La3Zn2 (I4/mmm, no. 139) / HISS / density of states within about 0.2 eV of the Fermi level 0.645 states/eV per atom
CsRbGeBr4 (I4mm, no. 107) / r2SCAN (remark: doubtful: two programs disagree under PBEsol) / mean electronic relative permittivity 4.583 / long-wavelength refractive index (mean over directions) 2.141
ZrVRu2 (Fm-3m) / PBEsol / lowest optical phonon at the zone centre (negative if imaginary) 128.1 cm⁻¹ / electron-phonon coupling constant λ 0.963 / electrons' mean free path at 300 K 1.698 nm
YTlGeBr6 (P312, no. 149) / LDA / elastic Debye temperature 120.3 K
NbNi6Si (P-6m2, no. 187), fixed NbNi6Ga cell / LDA / density of states within about 0.2 eV of the Fermi level 0.420 states/eV per atom
L12 Ni3Ge (Pm-3m) / PBEsol (remark: doubtful: the average over energy may be far from the value at the Fermi level itself, and can even change the other way) / density of states within about 0.2 eV of the Fermi level 0.589 states/eV per atom
NaBO2 (I-42d) / PBEsol / mean electron mass 0.55 electron masses
HfIrPtNi (Pmmm, no. 47) / HSE06 / lowest optical phonon at the zone centre (negative if imaginary) 121.3 cm⁻¹
Ti2SnS6 (P-3m1, no. 164) / r²SCAN+rVV10 (remark: without LO-TO splitting) / top optical phonon 389 cm⁻¹
NiCoSe2 (R-3m, no. 166) / r2SCAN / density of states within about 0.2 eV of the Fermi level 0.653 states/eV per atom / mean Fermi velocity 2.259 10⁵ m/s / spin polarisation near the Fermi level -64.56 % / largest spin moment on one atom 0.782 μB
Sr2Ni3AuZn4 (Amm2, no. 38) / HSE06 / volume 19 Å³ per atom
LiAgGa2S4 (I-42m, no. 121) / r2SCAN / density 3.856 g/cm³ / mean distance to the nearest neighbour 2.341 Å / lattice constant a 5.270 Å / lattice constant c 11.86 Å / mean distance from Ga to its 4 nearest neighbours 2.297 Å